DFT results

Interstitial H in PbIn4Te3 (space group I4/mcm) was studied in r2SCAN+rVV10, where its M_tot(host cell + one H atom) − M_tot(host cell) equals 0.00 Bohr magnetons.
Within r2SCAN+rVV10, interstitial H (H_i) in Bi1 Tb1 Te1 (space group P4/nmm, no. 129) (remark: 4f moments left out) is found to have a M_tot(host cell + one H atom) − M_tot(host cell) of 0.00 Bohr magnetons.
Within r2SCAN+rVV10, interstitial H (H_i) in Sb2 Tb1 Y1 (space group P-3m1, no. 164) (remark: 4f moments left out) is found to have a M_tot(host cell + one H atom) − M_tot(host cell) of 0.00 Bohr magnetons.
Interstitial H (H_i) in Bi1 In2 Te3 (space group P-3m1, no. 164) was studied in r2SCAN+rVV10, where its M_tot(host cell + one H atom) − M_tot(host cell) equals 0.00 Bohr magnetons.
Within r2SCAN meta-GGA, interstitial H (H_i) in Bi1 La3 Pt8 (space group R3m, no. 160) is found to have a M_tot(host cell + one H atom) − M_tot(host cell) of 0.00 Bohr magnetons.
Within r2SCAN meta-GGA, interstitial H (H_i) in Ca4 La1 Pd3 (space group I4/mcm, no. 140) is found to have a M_tot(host cell + one H atom) − M_tot(host cell) of 0.00 Bohr magnetons.
Interstitial H (H_i) in Ca1 Ga2 Si2 (space group P-3m1, no. 164) was studied in r2SCAN meta-GGA, where its M_tot(host cell + one H atom) − M_tot(host cell) equals 0.00 Bohr magnetons.
Within r2SCAN meta-GGA, interstitial H in CaGa4 (space group C2/m) is found to have a M_tot(host cell + one H atom) − M_tot(host cell) of 0.00 Bohr magnetons.
Interstitial H (H_i) in Mg1 N4 Ti1 Zr2 (space group R-3m, no. 166) was studied in MS2, where its M_tot(host cell + one H atom) − M_tot(host cell) equals 0.00 Bohr magnetons.
Interstitial H (H_i) in Ca6 Cu23 (space group Fm-3m, no. 225) was studied in r2SCAN meta-GGA, where its M_tot(host cell + one H atom) − M_tot(host cell) equals 0.00 Bohr magnetons.
Within r2SCAN meta-GGA, interstitial H (H_i) in B1 Mn6 Si2 (space group P-62m, no. 189) is found to have a M_tot(host cell + one H atom) − M_tot(host cell) of 0.27 Bohr magnetons and a loss of net moment upon insertion of a single hydrogen atom of -0.27 Bohr magnetons.
Within r2SCAN meta-GGA, interstitial H (H_i) in Co1 Ni3 P8 (space group R-3, no. 148) is found to have a M_tot(host cell + one H atom) − M_tot(host cell) of 0.00 Bohr magnetons.
Within r2SCAN meta-GGA, interstitial H (H_i) in B4 Ti1 W2 (space group Immm, no. 71) is found to have a M_tot(host cell + one H atom) − M_tot(host cell) of 0.00 Bohr magnetons.
Within r2SCAN+rVV10, interstitial H in BiIn3Te4 (space group Pm-3m) is found to have a M_tot(host cell + one H atom) − M_tot(host cell) of 0.00 Bohr magnetons.
Within revTPSS, interstitial H (H_i) in Ga1 Ni2 Si3 (space group Pn-3m, no. 224) is found to have a M_tot(host cell + one H atom) − M_tot(host cell) of 0.00 Bohr magnetons.
Within r2SCAN meta-GGA, interstitial H (H_i) in Ca1 Hg1 Sn1 (space group P63mc, no. 186) is found to have a M_tot(host cell + one H atom) − M_tot(host cell) of 0.00 Bohr magnetons.
Interstitial H (H_i) in Co1 Ni3 Si8 (space group Pm-3m, no. 221) was studied in r2SCAN meta-GGA, where its M_tot(host cell + one H atom) − M_tot(host cell) equals 0.00 Bohr magnetons.
Within r2SCAN meta-GGA, interstitial H (H_i) in Ac1 Ga1 Ni1 (space group P4/nmm, no. 129) is found to have a M_tot(host cell + one H atom) − M_tot(host cell) of 0.00 Bohr magnetons.
Interstitial H (H_i) in C8 Ta1 Ti7 (space group Fm-3m, no. 225) was studied in r2SCAN meta-GGA, where its M_tot(host cell + one H atom) − M_tot(host cell) equals 0.00 Bohr magnetons.
Interstitial H in Fe13Si3 (space group Pm-3m) was studied in r2SCAN meta-GGA, where its M_tot(host cell + one H atom) − M_tot(host cell) equals 0.06 Bohr magnetons and its loss of net moment upon insertion of a single hydrogen atom equals -0.06 Bohr magnetons.
Within r2SCAN meta-GGA, interstitial H (H_i) in wurtzite-derived BeCN2 is found to have a M_tot(host cell + one H atom) − M_tot(host cell) of 1 Bohr magnetons.
Within r2SCAN meta-GGA, interstitial H in Ti2Ge3Si (space group Pmma) is found to have a M_tot(host cell + one H atom) − M_tot(host cell) of 0.00 Bohr magnetons.
Within r2SCAN meta-GGA, interstitial H (H_i) in Ni3 Rh2 (space group Immm, no. 71) is found to have a M_tot(host cell + one H atom) − M_tot(host cell) of -0.52 Bohr magnetons and a loss of net moment upon insertion of a single hydrogen atom of 0.52 Bohr magnetons.
Interstitial H (H_i) in C3 V2 W1 (space group Immm, no. 71) was studied in r2SCAN meta-GGA, where its M_tot(host cell + one H atom) − M_tot(host cell) equals 0.00 Bohr magnetons.
Within OFR2, interstitial H (H_i) in Al2 Ti1 (space group I41/amd, no. 141) is found to have a M_tot(host cell + one H atom) − M_tot(host cell) of 0.00 Bohr magnetons.